Calculated properties

transition state of the gas-phase ligand exchange Rh(hfac)(CO)2 + AlCl3 → RhCl(CO)2 + Al(hfac)Cl2, singlet path, step 2 of 2; hfac: hexafluoroacetylacetonate; ωB97X-D3(BJ); length of the Rh–O bond that is cleaved in the reaction: 2.29 angstrom; Rh-O Mayer bond order (bond broken by the reaction): 0.07; length of the Al–Cl bond that is cleaved in the reaction: 2.26 angstrom; Al-Cl Mayer bond order (bond broken by the reaction): 0.72; Rh–Cl distance (bond formed in the reaction): 2.39 angstrom; MBO of the Rh–Cl bond that forms in the reaction: 0.50
alpha-quartz SiO2, Zr_Si-S_O associate, charge state +2; r2SCAN; Bader charge on a single O atom at 3.6 Å from the defect centre: -1.61 e; Bader charge on a single O atom at 3.7 Å from the defect centre: -1.60 e; Bader charge on a single O atom at 3.9 Å from the defect centre: -1.60 e; Bader charge on a single O atom at 4.0 Å from the defect centre: -1.59 e; average Bader charge of 2 O atoms 4.1 Å from the defect center: -1.61 e; Bader charge on a single O atom at 4.2 Å from the defect centre: -1.60 e
amorphous InGaO_x (In/Ga = 2/1), O atom (of a hydroxyl; neighbours Ga at 1.90 Å (which has 5 O), In at 2.08 Å (5 O); H at 0.987 Å; 0.99 Å from the defect) at interstitial H (charge +1; as a hydroxyl; nearest metals Ga at 2.5 Å, In at 2.7 Å, In at 2.8 Å, Ga at 3.1 Å and In at 3.1 Å), 1 eV line broadening, absolute energy scale set by the measured peak of ZnO; LAK with a full core hole on r²SCAN geometries (remark: such values missed their lab check; a learned potential made the glass; includes a lasting rearrangement of the glass); O K-edge absorption onset at a cross section of 0.25 Mb: 533.68 eV; O K-edge XAS centroid (528–548 eV): 539.53 eV; 1st peak energy in O K-XANES (of 2 peaks): 536.3 eV; position of the 2nd of 2 oxygen K-edge absorption peaks: 539.0 eV
Pd in Fm-3m, point defect P_i, minimum-energy position, CN = 6 (P–Pd), via dissociation of PH3 into dissolved P and free H2; r2SCAN (remark: not checked against measurements; run without spin, though r2SCAN would give the crystal moments); dissolution energy neglecting zero-point vibrations: -1.26 eV; solution energy E_sol including zero-point energy: -1.42 eV
monoclinic HfO2, Si_Hf-S_O associate, charge -1, spin 1/2, on the O site with 4 Hf at a mean 2.20 Å, about C1 symmetry, nucleus: O with 1 Si at 1.70 Å and 2 Hf at 2.12 to 2.13 Å, 1.7 Å from the atom with the most spin; PBEsol on HSE06 geometries (remark: this charge is never the stable one); Fermi contact hyperfine coupling a_iso of ¹⁷O: -46.0 MHz; anisotropic ¹⁷O hyperfine coupling constant b (A∥ = a + 2b): -5.78 MHz; oxygen-17 quadrupole coupling constant (QCC): 2.26 MHz; net spin within the atom's Voronoi cell: 0.043 electrons
one Cd atom on free-standing monolayer 1T-TiS2 with two S vacancies, one in each face and as close as they can be, where it lands; r²SCAN+rVV10 (remark: this method missed its lab check); d⊥ from the sheet mid-plane: 1.91 angstrom
hexagonal La2O3 in P-3m1, Sn on La's site, net spin 0 μB at charge -1 and 1 μB at charge -2, in a metastable form at charge -1; DD-r²SCAN + one-dimensional multiphonon theory with HSE06 coupling (remark: one charge is never the lowest (negative U); one vibration describes it poorly; from an extrapolated curve; such values missed their lab check badly, and real capture can be far faster); direct multiphonon electron capture cross-section at 300 K, charge state -1: 3.6e-19 cm²
amorphous Ga-Zn oxide (Ga:Zn = 1:5), O atom (bonded to 2 Ga and 2 Zn; to 2 Ga and 1 Zn without the defect; 2.25 Å from the defect) at an O vacancy holding two H (charge 0; as two H on metals; the missing O was bonded to 1 Ga and 3 Zn; nearest metals Zn at 1.6 Å, Ga at 2.0 Å, Zn at 2.2 Å, Zn at 2.3 Å and Ga at 3.3 Å); r2SCAN (remark: such values missed their lab check; a learned potential made the glass); ¹⁷O QCC (C_Q): -4.63 MHz; ηQ: 0.42
gaseous Hnacnac, name: N,N'-dimethyl-2,4-pentanediimine (enamine); binary-encounter-Bethe (BEB) theory on G0W0 levels//ωB97X-D3(BJ) (remark: not checked against measurements); incident electron energy at maximum ionization cross section: 72 eV
pair of Pt(111) electrodes separated by amorphous ZrO2, O atom (bonded to 3 Zr at 2.10 to 2.17 Å; 3.0 Å into the amorphous ZrO2 from the electrode's outer plane) in a stack; PBEsol ΔSCF on r²SCAN geometries (remark: atoms' shifts narrowly missed their lab check; one small model of the interface; the shift's zero is unsure by a few tenths of an eV); O 1s core-level shift with respect to the mean binding energy in a-ZrO2 3–5.5 Å from the metal: 0.25 eV; initial-state O 1s binding-energy shift, referenced to the average in the a-ZrO2 at 3–5.5 Å from the metal: 0.23 eV; final-state screening component of the O 1s XPS shift relative to the mean line 3–5.5 Å into the amorphous ZrO2 from the metal: 0.02 eV
monoclinic ZrO2 in P2_1/c, point defect Rh_Zr, charge -2, spin 1/2, about C1 symmetry, nucleus: O with 3 Zr at 2.11 to 2.23 Å and 1 Rh at 2.19 Å, 2.19 Å from the atom with the most spin; PBEsol on HSE06 geometries (remark: this charge is never the stable one); Fermi contact hyperfine coupling a_iso of ¹⁷O: -22.4 MHz; anisotropic ¹⁷O hyperfine coupling constant b (A∥ = a + 2b): -2.63 MHz; oxygen-17 quadrupole coupling constant (QCC): -2.80 MHz; net spin within the atom's Voronoi cell: 0.020 electrons
zinc-blende GaSb in F-43m, point defect Ar_i, at the chemical-potential limit giving the lowest formation energy, Δμ(Ar) = 0 eV (elemental reference); r²SCAN+rVV10 with HSE06 band edges (remark: an unsure finite-size correction; a lower state may be missing; not checked against measurements); charge-state 0 formation energy (EF at the VB maximum): 3.17 eV; defect formation energy at mid-gap: 3.17 eV
abstraction Rh(EtCp)(CO)2(g) + OH(g) → Rh(cyclo[C(CHCH3)CHCHCHCH])(CO)2(g) + H2O(g); transition-state theory with Eckart tunneling on PBE0-D3(BJ)//ωB97X-D3(BJ) (remark: not checked against measurements; overstated, as the saddle lies below the reactants); log₁₀ of the second-order rate constant (cm³ molecule⁻¹ s⁻¹) in the infinite-pressure limit at 100 °C: -9.4; log₁₀ of the second-order rate constant (cm³ molecule⁻¹ s⁻¹) in the infinite-pressure limit at 200 °C: -9.8; log₁₀ of the second-order rate constant (cm³ molecule⁻¹ s⁻¹) in the infinite-pressure limit at 300 °C: -10.2; log₁₀ of the second-order rate constant (cm³ molecule⁻¹ s⁻¹) in the infinite-pressure limit at 400 °C: -10.6
Rh(Me-amd)(CO)2 adsorbed on Rh(111) precovered with 6.4 CH3 per nm², 1.57 nm² cell, Me-amd: N,N'-dimethylacetamidinate; r²SCAN+rVV10//rev-vdW-DF2 (remark: the same calculation in rev-vdW-DF2 missed its lab check on clean surfaces; a ligand is bound by another atom than usual; the slab's lower magnetic state isn't used); change in adsorbate binding energy from the clean surface (positive = weakened, negative = strengthened): 1.25 eV
Al3 Sc1 in Pm-3m, Zn randomly substituted for Al, 12.0 defects per 100 lattice sites, i.e. 16% of the Al sublattice; r²SCAN on PBEsol geometries; approx. Sc share of PDOS(EF): 69 %; approx. Al share of PDOS(EF): 22 %; approx. Zn share of PDOS(EF): 9 %
ordered Mg0.75Cd0.25Te in P-43m, point defect Ta_Cd, alloy with an ordered atomic arrangement; r²SCAN+rVV10 with HSE06 band edges (remark: spin-orbit coupling matters here, and is left out; less sure for a partly filled d or f shell; the host's gap may be too narrow); E(+1/+2) - E_VBM: 0.69 eV; E_CBM - E(+1/+2): 2.07 eV; E(0/+1) - E_VBM: 2.22 eV; donor ionization energy (0/+1): 0.53 eV
V2N in P-31m, interstitial F, most stable site, F next to 6 V and 8 N; r2SCAN; minimum F-V distance: 2.19 angstrom; minimum F-N distance: 2.36 angstrom; distance from F to the nearest ideal V lattice site: 2.01 angstrom
wurtzite AlN, N_i-Si_Al associate, charge -1, spin 1/2, about C1 symmetry, nucleus: N with 1 Si at 1.82 Å and 3 Al at 1.89 to 1.90 Å, 1.82 Å from the atom with the most spin, mean of 2 alike; DD-PBE0 on HSE06 geometries (remark: this charge is never the stable one); isotropic ¹⁴N hfcc: 45.7 MHz; dipolar hyperfine coupling T of ¹⁴N (A∥ = A_iso + 2T): 3.11 MHz; ¹⁴N nuclear quadrupole coupling constant: 0.85 MHz; net spin within the atom's Voronoi cell: 0.079 electrons
CaTiO3 perovskite with 2 Ca→K and 2 Ti→Nb substitutions per 8 formula units, SQS (one configuration), zero-stress relaxation, space group Cc; r²SCAN+rVV10 (remark: not checked against measurements); effective number of nearest neighbors around Ca: 8; maximum Ca displacement from the ideal position: 0.41 angstrom; average length of the bonds to titanium: 1.940 angstrom; minimum Ti bond distance d_min: 1.806 angstrom; effective number of nearest neighbors around Ti: 5.5; maximum Ti displacement from the ideal position: 0.19 angstrom
monoclinic (P21/c) ZrO2 with Y on 6.25% of the cation sites and Cl on 3.12% of the anion sites, stress-free, one quasi-random Zr30Y2O62Cl2 cell; r²SCAN+rVV10; effective coordination number around Cl: 3.6; average bond distance of Cl to its bonded neighbors: 2.610 angstrom
hydrogenated amorphous carbon (a-C:H) with 36% H (modelled as C96H54), reaction C=C + HBr → C(Br)-CH of one molecule with one C=C bond, at one 1.37 Å bond picked for a low product, with the attacked C bonded to 1 H and 2 C, and the double bond's other C to 3 C at angles of 108° and 127° to the bond; r²SCAN+rVV10 (remark: this method missed its lab check on reaction energies; the glass is a bond-switching model); Gibbs free energy of reaction at 25 °C with each gas at 1 bar: -1.15 eV; Gibbs free energy of reaction at 400 °C with each gas at 1 bar: -0.53 eV; Gibbs free energy of reaction at 900 °C with each gas at 1 bar: 0.27 eV
beta-Si3N4 in P63/m, B on Si's site next to O on N's site, on the N site with 3 Si neighbours at a mean 1.74 Å, net spin 1 μB at charge -1 and 0 μB at charge -2, in a metastable form at charge -1; HSE06 (remark: one charge is never the lowest (negative U); the pair isn't bound at some charges; such values missed their lab check); PL band width W(0 K) for hole capture by the -2 state: 0.77 eV
an extra Ag atom in amorphous SiBCN with 8% H, charge +1, mean over cells; r²SCAN+rVV10 on r²SCAN geometries (remark: not checked against measurements; the glass is a bond-switching model; the guest binds to a flaw of the glass in some cells; the glass settles at the lowest site, which raises the barrier); migration barrier over 10 Å from the lowest-energy site: 1.55 eV
Al1 N1 Ti2 in P6_3/mmc, MAX phase, shear on the (0001) plane in the [2-1-10] direction, all other stress components relaxed; PBEsol; shear force per unit deformed area at 1.4% shear strain: 1.89 GPa; shear force per unit deformed area at 3.5% shear strain: 4.64 GPa; shear force per unit deformed area at 7% shear strain: 8.78 GPa; shear force per unit deformed area at 10.5% shear strain: 11.9 GPa; shear force per unit deformed area at 12.2% shear strain: 13.0 GPa; shear force per unit deformed area at 14% shear strain: 13.6 GPa
an O vacancy near the interface of SiO2 on Si(110), 0.7 Å into the amorphous SiO2 from interface 1, at a site bonded to 2 Si; HSE06 (remark: one site in one model; shallow levels aren't counted); most stable charge state over the full Si bandgap: 0.00 e
(Si, Sn)-codoped t-ZrO2 (P42/nmc) with dopants on 3.12% and 3.12% of cation sites, respectively, stress-free, Zr30SiSnO64 SQS supercell, one configuration; r²SCAN+rVV10 (remark: not checked against measurements); polycrystalline bulk modulus in the Hill approximation: 177 GPa; Hill shear modulus, GH: 48 GPa
short-circuited Pt/o-Hf0.5Zr0.5O2/Pt heterostructure (polar Pca2_1 phase, all layers (111)-oriented), 6 cation planes thick, ordered alloy, fcc Pt strained to fit the film, abrupt single-domain model, polarization counted from cubic fluorite, with 1/2 O added for each outermost cation at its top interface, polarized away from the top interface; r²SCAN+rVV10 (remark: not checked against measurements; an electrode reconstructed; an electrode reconstructed in the reference capacitor; includes any change in the interface's reconstruction); energy of the oxidized interface relative to the stoichiometric one (uncorrected, referenced to O2 at 0 K): -0.77 eV per O added
•C≡Si3 center with H added close to the interface of Al2O3 with (0001)-oriented 4H-SiC, in the 4H-SiC, 1.0 Å away from interface 2 with Al2O3, C face (000-1); HISS (remark: one site in one model; shallow levels aren't counted; a lower structure may be missing; a lower state of another sort isn't counted); most stable charge state from the VBM to the CBM of 4H-SiC: 0.00 e
zincite (ZnO), point defect P_O, total spin moment of 0 μB in the +1 charge state and 1 μB in the 0 charge state; DD-r²SCAN (remark: one charge is never the lowest (negative U); a lower electronic state was found; such values missed their lab check); Franck-Condon photoionization energy for electron release from charge 0: 3.05 eV; vertical PL energy, valence band hole captured by the defect at q = 0: 0.30 eV
gaseous silicon tetrafluoride (SiF4), F atom (bonded to Si; one of 4 alike), isolated-molecule calculation; CCSD(T) with a fixed core hole on r²SCAN+rVV10 geometries; F 1s XPS chemical shift referenced to the F atom bonded to H in the free HF molecule: 0.33 eV
amorphous InGaZnO4 of low density (5.53 g/cm³), O atom (neighbours Zn at 1.96 Å (which has 4 O), Zn at 2.14 Å (4 O), In at 2.14 Å (6 O), In at 2.21 Å (3 O); 2.95 Å from the defect) at an O vacancy (charge 0; the missing O was bonded to 2 In and 1 Zn; nearest metals In at 1.6 Å, In at 1.9 Å, Zn at 3.4 Å, Zn at 3.4 Å and Zn at 3.5 Å), 1 eV broadening, energy scale calibrated to ZnO's measured peak; r²SCAN with half a core hole (remark: such values missed their lab check; a learned potential made the glass); O K-edge absorption onset at a cross section of 0.25 Mb: 531.48 eV; O K-edge XAS centroid (528–548 eV): 538.14 eV; 1st peak energy in O K-XANES (of 2 peaks): 534.0 eV; position of the 2nd of 2 oxygen K-edge absorption peaks: 536.4 eV
amorphous In-Ga-Zn oxide (In:Ga:Zn = 3:1:1), O atom (of a hydroxyl; neighbours In at 2.17 Å (which has 6 O), In at 2.23 Å (5 O); H at 0.986 Å; 0.99 Å from the defect) at interstitial H (charge -1; as a hydroxyl; nearest metals In at 2.7 Å, In at 2.7 Å, In at 2.7 Å, In at 2.8 Å and Ga at 3.1 Å); LAK on r²SCAN geometries (remark: such values missed their lab check; a learned potential made the glass; metals trap two of the electrons, and in HSE06 such forms are almost never as stable as charge +1; includes a lasting rearrangement of the glass); ¹⁷O QCC (C_Q): -5.53 MHz; ηQ: 0.78